First-principles data

rigid-ion Morse (force field) predicts that stishovite (SiO2) (P42/mnm) has an energy relative to the C2221 phase of 195.7 meV per atom.